{"formula": "the gas-phase reaction YCl2(OiPr) → YCl2 + OiPr", "xc": "PBE0-D3(BJ)", "reactant Y-O distance to the leaving group [angstrom]": 1.967, "total Wiberg-Mayer bond order to the leaving ligand": 1.05, "relaxed force constant (1/compliance constant) of the scissile bond [N/m]": 350, "Bader fragment charge of the leaving ligand before dissociation [e]": -0.67, "ΔE_elec for dissociation into unrelaxed fragments [kJ/mol]": 495}